{"formula": "Ti-Ru-Ni-Al compound Ti2RuNi2Al5", "sg": "P4/mmm, #123", "case": "(101) surface plane, film thickness 8.6 Å", "xc": "GGA-PBEsol", "E_surf [J/m2]": 2.4}
{"formula": "Ca6 Se1 Te5", "sg": "C2/m, #12", "case": "(010) surface plane, film thickness 19.8 Å", "xc": "r2SCAN meta-GGA", "E_surf [J/m2]": 0.7}
{"formula": "uranium rhenium boride (UReB4)", "sg": "Cmmm, #65", "case": "(010) surface plane, film thickness 13.9 Å", "xc": "GGA-PBEsol", "E_surf [J/m2]": 3.0}
{"formula": "cesium thallium antimonide (Cs2TlSb)", "sg": "Imm2, #44", "case": "(100) surface plane, film thickness 6.9 Å", "xc": "GGA-PBEsol", "E_surf [J/m2]": 0.3}
{"formula": "AgOF", "sg": "C2/m", "case": "(010) surface, 9.6 Å film", "xc": "r2SCAN meta-GGA", "E_surf [J/m2]": 0.2}
{"formula": "indium vanadium selenide (InVSe2)", "sg": "P-6m2, #187", "case": "(11-20) surface plane, film thickness 6.6 Å", "xc": "HSE06 hybrid DFT", "remark": "doubtful: it includes the strain energy of another functional's geometry", "E_surf [J/m2]": 0.6}
{"formula": "Nb-Co-Al compound NbCoAl", "sg": "Pnma, #62", "case": "(010) surface plane, film thickness 3.9 Å", "xc": "MS0", "remark": "doubtful: it includes the strain energy of another functional's geometry", "E_surf [J/m2]": 2.3}
{"formula": "Co-Pt compound Co2Pt", "sg": "Pnma, #62", "case": "(100) surface plane, film thickness 7.7 Å", "xc": "r2SCAN meta-GGA", "E_surf [J/m2]": 2.3}
{"formula": "Br2 Cs1 I1", "sg": "R-3m, #166", "case": "(11-20) surface plane, film thickness 6.4 Å", "xc": "HSE06 hybrid DFT", "E_surf [J/m2]": 0.0}
{"formula": "magnesium zinc nitride (MgZn2N2)", "sg": "P-3m1, #164", "case": "(11-20) surface plane, film thickness 9.9 Å", "xc": "PET-OMat-S (machine-learned potential)", "E_surf [J/m2]": 1.3}
{"formula": "strontium ruthenium germanide (SrRu2Ge2)", "sg": "Fddd, #70", "case": "(001) surface plane, film thickness 9.7 Å", "xc": "r2SCAN meta-GGA", "E_surf [J/m2]": 2.1}
{"formula": "Ti-Ni-Cu-Al compound TiNi2CuAl2", "sg": "Amm2, #38", "case": "(010) surface plane, film thickness 8.5 Å", "xc": "MACE-MPA-0 (machine-learned potential)", "E_surf [J/m2]": 1.5}
{"formula": "titanium molybdenum silicide (TiMoSi4)", "sg": "C2/m, #12", "case": "(001) surface plane, film thickness 14.1 Å", "xc": "HSE03", "remark": "doubtful: it includes the strain energy of another functional's geometry", "E_surf [J/m2]": 1.4}
{"formula": "La-Ni-Sn compound La2NiSn4", "sg": "Amm2, #38", "case": "(010) surface plane, film thickness 11.3 Å", "xc": "SOGGA", "remark": "doubtful: it includes the strain energy of another functional's geometry", "E_surf [J/m2]": 1.3}
{"formula": "α-FeSi2", "case": "(110) surface plane, film thickness 9.5 Å", "xc": "GGA-PBEsol", "E_surf [J/m2]": 2.0}
{"formula": "calcium ruthenium nickel silicide (CaRuNiSi2)", "sg": "I-4m2, #119", "case": "(100) surface plane, film thickness 7.9 Å", "xc": "HSE06 hybrid DFT", "remark": "doubtful: it includes the strain energy of another functional's geometry", "E_surf [J/m2]": 1.8}